r²SCAN+U run on K4ScCr2F12 (Imma) finished: density = 3.09 g/cm³, energy above competing phases = 36 meV/atom